Calculated properties

According to DFT-r2SCAN, spinel LiCo2O4 has an enthalpy of formation of -1.5 eV atom⁻¹.

According to DFT-r2SCAN, CuZnSc2AlO6 (P2/m, monoclinic) has an enthalpy of formation of -2.9 eV atom⁻¹.

At the DFT-r2SCAN level, EuRu2P2 (I4/mmm, tetragonal) shows an enthalpy of formation of -1.1 eV atom⁻¹.

According to DFT-r2SCAN, Ti4Co4SnSb3 (P-43m, cubic) has an enthalpy of formation of -0.6 eV atom⁻¹.

According to r2SCAN+U+rVV10, Co2(SeO3)(TeO3) (R-3, rhombohedral) has an enthalpy of formation of -1.1 eV atom⁻¹.

According to r2SCAN+rVV10, Ba4Au2Br (R-3m, rhombohedral) has an enthalpy of formation of -1.0 eV atom⁻¹.

According to DFT-r2SCAN, Cd2InGaGe2N6 (Pna21) has an enthalpy of formation of -0.2 eV atom⁻¹.

At the DFT-r2SCAN level, CrTiN2 (I4_1/amd, tetragonal) shows an enthalpy of formation of -1.4 eV atom⁻¹.